Calculated properties

* Mg4SiGe (space group P4/mmm): r2SCAN ΔH_mix relative to Mg2Si (Fm-3m) and Mg2Ge (Fm-3m) -0.005 meV atom⁻¹